formula; symmetry; system; method; remark; result
RuNi(11-20) surface; P3m1, No. 156; t_film = 6.6 Å; DFT (r2SCAN); -; surface energy γ 2.9 J/m^2
Y3Pt2AuZn3; P31m, No. 157; Ni atom occupying a Pt lattice site (NiPt), substituted fraction x = 1/6; HISS; -; density of states within about 0.4 eV of the Fermi energy 0.540 states/eV per atom
Fe8Sn; I4/mmm, No. 139; -; HISS; -; net spin moment 2.5 μB/atom
Ti2Zr2MoC5; R3m; neutral Zr-on-Mo antisite, 40-atom cell, from the pure elements; SG4; doubtful: it includes the strain energy of another functional's geometry; defect formation enthalpy ΔHf -1.8 eV
CsCl-type LaIn; Pm-3m; -; DFT (PBEsol); -; density of states within about 0.4 eV of the Fermi energy 0.756 states/eV per atom
tetragonal SrRuO3; I4/mcm, No. 140; Ge atom occupying an O lattice site (GeO) (6-fold site), substituted fraction x = 1/24; DFT (PBEsol); -; "density of states within about 0.4 eV of the Fermi energy 0.531 states/eV per atom; spin polarization ratio near the Fermi energy -14.30 %; net spin magnetisation per cell 12.53 μ_B; maximum spin magnetic moment on a single atom 1.087 μ_B"
La2Co5B4; Fmmm, No. 69; Pt atom occupying a Co lattice site (PtCo) (site 1 of 3), substituted fraction x = 1/15; hybrid DFT (HSE06); -; density of states within about 0.4 eV of the Fermi energy 0.275 states/eV per atom
Sc8C2O(1 1 0) surface; C2/m, No. 12; t_film = 16.8 Å; DFT (r2SCAN); -; density of states within about 0.2 eV of the Fermi energy 1.117 states/eV per atom
CaMgF4; C2/c, No. 15; neutral interstitial Cu (Cu_i), 24-atom host supercell, chemical potentials taken from the elemental phases; DFT (PBEsol); -; defect formation enthalpy ΔHf 5.1 eV
Ag2GaGeTe4; I-4, No. 82; Zn atom occupying a Ga lattice site (ZnGa), substituted fraction x = 1/4; r2SCAN+rVV10; -; density of states within about 0.4 eV of the Fermi energy 0.305 states/eV per atom
TiPtAuCu; I-4m2; (100) surface, 11.7 Å film; MGGAC; doubtful; density of states within about 0.2 eV of the Fermi energy 0.720 states/eV per atom
ordered In0.375Ga0.625P0.25As0.75; P1, No. 1; Be atom occupying a Ga lattice site (BeGa) (site 1 of 5), substituted fraction x = 1/10; PET-OMat-S (machine-learned potential); -; substitution energy E_sub 0.5 eV
ZrGa2Al3(0 0 1) surface; C2/c, No. 15; t_film = 11.7 Å; hybrid DFT (HSE06); -; electron work function 4.1 eV
Rh5PtAl6; C2/m, No. 12; Cd atom occupying an Al lattice site (CdAl) (next to 6 Al, 2 Pt and 6 Rh), substituted fraction x = 1/18; PET-OMAD-S (machine-learned potential); -; substitution energy E_sub 1.9 eV
HfTa2WC4; P2/m, No. 10; -; DFT (r2SCAN); -; mean atomic volume 11 Å3/atom
Nb10Se3O; Amm2, No. 38; -; HSE06+D3(BJ); -; density of states within about 0.4 eV of the Fermi energy 0.511 states/eV per atom
LaCuS2; P3m1, No. 156; -; HSE12; -; calculated bandgap energy 2.9 eV
NaAgC2N2; R-3m, No. 166; Cd atom occupying an Ag lattice site (CdAg), substituted fraction x = 1/4; DFT (r2SCAN); doubtful: the moment doesn't fit the electron count, so bands are partly filled on this k-mesh; "net spin magnetisation per cell 0.514 μ_B; maximum spin magnetic moment on a single atom 0.013 μ_B"
Ba2CuN2; I4/mmm, No. 139; neutral interstitial B (B_i), 25-atom host supercell, chemical potentials taken from the elemental phases; DFT (PBEsol); -; defect formation enthalpy ΔHf -2.5 eV
AuAsO4; I-4, No. 82; -; DFT (PBEsol); -; K0 52 GPa
Rh2InSn; I4/mmm; (100) surface, 6.5 Å film; DFT (r2SCAN); -; density of states within about 0.2 eV of the Fermi energy 0.675 states/eV per atom
BaMgAu2Zn; I-4m2, No. 119; -; PET-OMAD-S (machine-learned potential); without LO-TO splitting; highest phonon wavenumber at q = 0 (without LO–TO splitting) 238 1/cm
Ti2In2N; R-3m; -; DFT (r2SCAN); -; calculated bandgap energy 0.0 eV
ordered RhIn0.2Al0.8; P4/mmm, No. 123; Zn atom occupying an Al lattice site (ZnAl) (site 1 of 2), substituted fraction x = 1/16; r2SCAN+SOC; -; substitution energy E_sub 1.1 eV
Y2PtZn5; P2_1/m, No. 11; Ni atom occupying a Zn lattice site (NiZn) (9-fold site), substituted fraction x = 1/20; DFT (r2SCAN); -; density of states within about 0.4 eV of the Fermi energy 0.487 states/eV per atom
LaYAl2; P4/mmm, No. 123; Cd atom occupying an Al lattice site (CdAl), substituted fraction x = 1/16; DFT (LDA); doubtful: it includes the strain energy of another functional's geometry; substitution energy E_sub 0.1 eV
Sn3Ge5; P-4m2; neutral Ge vacancy (next to 4 Sn), 32-atom cell; DFT (r2SCAN); -; density of states within about 0.4 eV of the Fermi energy 0.213 states/eV per atom
PtNiS4; P-1, No. 2; -; HSE06+D3(BJ); -; density of states within about 0.4 eV of the Fermi energy 0.198 states/eV per atom
CuAlTe2; I-42d; Ge substituting for Cu, 1 in 8; DFT (r2SCAN); -; substitution energy E_sub 2.9 eV
W2SO5; P4mm, No. 99; -; hybrid DFT (HSE06); doubtful; CBM effective mass 0.32 mₑ
YbRu2Si2(1 0 0) surface; I4/mmm, No. 139; t_film = 8.3 Å; hybrid DFT (HSE06); -; calculated bandgap energy 0.0 eV
half-Heusler TiIrAs(1 1 0) surface; -; t_film = 8.3 Å; MACE-MPA-0 (machine-learned potential); -; surface energy γ 1.6 J/m^2